hybrid DFT (HSE06) run on LaSiO glass (atomic ratio La:Si:O = 18.2:18.2:63.6), Cuᵢ (remark: this method failed its lab check; a learned potential made the glass) finished: site-to-site standard deviation of the ε(+2/+1) transition level relative to the valence band maximum = 0.38 eV, site-to-site standard deviation of the ε(+1/0) transition level relative to the valence band maximum = 0.22 eV, site-to-site standard deviation of the ε(0/-1) transition level relative to the valence band maximum = 0.44 eV, site-to-site standard deviation of the ε(+1/-1) transition level relative to the valence band maximum = 0.24 eV
r2SCAN with HSE06 band edges run on Ba(NO₃)Cl (space group Pnma, No. 62), Y_Ba, at the chemical potentials of the host's decomposition phases (remark: further charges may be stable) finished: formation energy for E_F in the middle of the band gap = 3.09 eV
r2SCAN + SOC run on L21 Fe₂NbGa finished: Fe orbital moment for magnetization along the a axis = 0.047 μ_B
r2SCAN with HSE06 band edges run on molybdic anhydride (space group Pna2₁, No. 33), Ta_Mo, in the growth regime where the defect forms most readily finished: charge-state +2 formation energy (E_F at the VB maximum) = -0.96 eV